Simulation summary

r2SCAN+rVV10 predicts that SiH2(NHtBu)2 adsorbed on hydroxylated hexagonal La2O3(0001), with 10.0 OH per nm² (coverage 0.83 per nm², intact) (remark: one of several forms of this termination; the surface is metastable, as it has a lower form; a bond of the surface opens) has a shortest bond from adsorbate Si to surface La of 3.56 Å, a shortest bond from adsorbate N to surface La of 3.04 Å, a shortest bond from adsorbate H to surface La of 2.44 Å, a shortest bond from adsorbate Si to surface O of 1.73 Å, a shortest H···N hydrogen-bond distance (surface O-H donor) of 2.11 Å and a largest Δr(Si–H) upon adsorption of 0.148 Å.